TM run on ordered Zr0.5Ti0.5GeO4 (P2, no. 3), Al_Ge defect (site 1 of 2), sublattice concentration 1/4 finished: total spin moment ms of the cell = 0.998 μ_B, maximum site-projected spin moment = 0.100 μ_B
r2SCAN run on ordered Mg0.375Cd0.25Zn0.375S (Pm, no. 6), neutral V_Mg defect (site 1 of 3), supercell size: 32 atoms finished: total spin moment ms of the cell = 1.999 μ_B, maximum site-projected spin moment = 0.371 μ_B
LDA run on ordered W0.4Mo0.6S1.2Se0.8 (Cm, no. 8), neutral V_W defect (next to 3 S and 3 Se), supercell size: 30 atoms (remark: doubtful: the moment doesn't fit the electron count, so bands are partly filled on this k-mesh) finished: total spin moment ms of the cell = 0.649 μ_B, maximum site-projected spin moment = 0.109 μ_B
PBEsol run on gittinsite (CaO7Si2Zr), Al_Si defect, sublattice concentration 1/6 finished: total spin moment ms of the cell = 1 μ_B, maximum site-projected spin moment = 0.210 μ_B
rVV10 run on Bi3InS6 (Cm, no. 8), Zn_Bi defect (site 3 of 3), sublattice concentration 1/9 (remark: doubtful: the moment doesn't fit the electron count, so bands are partly filled on this k-mesh) finished: total spin moment ms of the cell = 0.635 μ_B, maximum site-projected spin moment = 0.099 μ_B
rVV10 run on MoO6TeZn (P21212, no. 18), vanadium dopant on a molybdenum site, sublattice concentration 1/4 (remark: doubtful: the cell isn't fully relaxed) finished: total spin moment ms of the cell = 1 μ_B, maximum site-projected spin moment = 0.122 μ_B
r2SCAN+D3(BJ)-ATM run on Na2In2GeSe6 (Cc), neutral Na-on-In antisite (site 2 of 2), 44-atom cell finished: total spin moment ms of the cell = 2 μ_B, maximum site-projected spin moment = 0.341 μ_B
vdW-DF2 run on PbFCl-type CaClH, neutral V_Ca defect, supercell size: 48 atoms finished: total spin moment ms of the cell = 2 μ_B, maximum site-projected spin moment = 0.106 μ_B
rev-vdW-DF2 run on ordered PbS0.375Se0.5Te0.125 (P4/mmm, no. 123), Br_Se defect (site 2 of 2), sublattice concentration 1/8 (remark: doubtful) finished: total spin moment ms of the cell = 0.000 μ_B, maximum site-projected spin moment = 0.000 μ_B
HSEsol run on Fe2O9Sr3Ti (P-3m1, no. 164), neutral V_O defect (next to 1 Fe and 1 Ti), supercell size: 45 atoms finished: total spin moment ms of the cell = 26 μ_B, maximum site-projected spin moment = 3.939 μ_B
LDA run on half-Heusler GePtTi (F-43m, no. 216), Lu_Ti defect, sublattice concentration 1/8 (remark: doubtful) finished: total spin moment ms of the cell = 0.011 μ_B, maximum site-projected spin moment = 0.001 μ_B
PBEsol run on ordered In0.625Al0.375P0.875As0.125 (R3m, no. 160), neutral V_In defect (site 2 of 5), supercell size: 64 atoms (remark: doubtful) finished: total spin moment ms of the cell = 1.074 μ_B
MS1 run on Cd2Se4Sn (I-42m, no. 121), Au_Cd defect, sublattice concentration 1/10 finished: total spin moment ms of the cell = 0.999 μ_B, maximum site-projected spin moment = 0.222 μ_B
PBEsol+D3(BJ) run on Al5As4GaSb2 (P3m1, no. 156), neutral V_Sb defect (site 1 of 2), supercell size: 48 atoms (remark: doubtful: the moment doesn't fit the electron count, so bands are partly filled on this k-mesh) finished: total spin moment ms of the cell = 0.585 μ_B, maximum site-projected spin moment = 0.038 μ_B
AK13 run on NaAg3S2 (Fd-3m), Ni substituting for Ag, 1 in 12 finished: total spin moment ms of the cell = 1 μ_B, maximum site-projected spin moment = 0.922 μ_B
r2SCAN+rVV10 run on ClFeO2Sr (C2/m, no. 12), neutral V_Fe defect, supercell size: 30 atoms (remark: not the ground state) finished: total spin moment ms of the cell = 22 μ_B, maximum site-projected spin moment = 3.819 μ_B
SCAN+rVV10 run on AgBiF4 (I41md, no. 109), Sn_Bi defect, sublattice concentration 1/4 finished: total spin moment ms of the cell = 1 μ_B, maximum site-projected spin moment = 0.370 μ_B
r2SCAN run on cubic AlN (F-43m, no. 216), Zn_Al defect, sublattice concentration 1/27 finished: total spin moment ms of the cell = 1 μ_B, maximum site-projected spin moment = 0.131 μ_B
r2SCAN run on PbCd4S3Se2 (C2/m), Mn substituting for Cd (next to 3 S and 3 Se), 1 in 12 finished: total spin moment ms of the cell = 5 μ_B, maximum site-projected spin moment = 4.512 μ_B
r2SCAN+D3(BJ) run on ordered In0.5Ga0.5S0.5Te0.5 (P-6m2, no. 187), As_Te defect, sublattice concentration 1/8 (remark: doubtful) finished: total spin moment ms of the cell = 0.112 μ_B, maximum site-projected spin moment = 0.027 μ_B
rVV10 run on HgO (P3221), P substituting for O, 1 in 12 finished: total spin moment ms of the cell = 1 μ_B, maximum site-projected spin moment = 0.337 μ_B
r2SCAN run on cubic Laves phase Co2Ta, Mo_Co defect, sublattice concentration 1/16 (remark: doubtful: two programs disagree under PBEsol) finished: total spin moment ms of the cell = 23.39 μ_B
HSE06 run on Ga7AlAs7Sb (R3m), neutral Ga vacancy (site 4 of 7), 48-atom cell (remark: doubtful) finished: total spin moment ms of the cell = 1 μ_B, maximum site-projected spin moment = 0.269 μ_B
r2SCAN run on Bi3Fe3O12PbTi (P1, no. 1), neutral V_O defect (site 6 of 12), supercell size: 40 atoms (remark: not the ground state) finished: total spin moment ms of the cell = 28 μ_B, maximum site-projected spin moment = 3.825 μ_B
HSE06+D3(BJ) run on MoS10Ta4 (R3m, no. 160), vanadium dopant on a tantalum site (site 4 of 4), 8.33% V doping (remark: doubtful) finished: total spin moment ms of the cell = 4.879 μ_B
r2SCAN run on ilmenite-type CaO3Sn, Au_Sn defect, 25% Au doping finished: total spin moment ms of the cell = 1 μ_B, maximum site-projected spin moment = 0.349 μ_B
PBEsol+D3(BJ) run on Cl2Hg3Se2 (I213, no. 199), As_Se defect, sublattice concentration 1/8 finished: total spin moment ms of the cell = 1 μ_B, maximum site-projected spin moment = 0.394 μ_B
PBEsol+U run on huntite-type B4Fe3LaO12, S_O defect (site 3 of 3), 4.17% S doping (remark: not the ground state) finished: total spin moment ms of the cell = 30 μ_B, maximum site-projected spin moment = 4.326 μ_B
r2SCAN+rVV10 run on CoCr2GaO6 (R3, no. 146), Cd_Co defect, sublattice concentration 1/4 (remark: doubtful: the cells may be in different spin or electronic states, so their differences needn't come from the stated change) finished: total spin moment ms of the cell = 29 μ_B, maximum site-projected spin moment = 2.475 μ_B
BEEF-vdW run on KRhSe2 (R3m, no. 160), Mn_Rh defect, 25% Mn doping finished: total spin moment ms of the cell = 4 μ_B, maximum site-projected spin moment = 3.895 μ_B
rev-vdW-DF2 run on BaH2O7Cl2 (C2/c), P substituting for O (site 4 of 4), 1 in 14 finished: total spin moment ms of the cell = 1 μ_B, maximum site-projected spin moment = 0.367 μ_B
r2SCAN+rVV10 run on Br6K2Ru (C2/m, no. 12), neutral H_i defect, supercell size: 36 atoms finished: total spin moment ms of the cell = 7 μ_B, maximum site-projected spin moment = 1.487 μ_B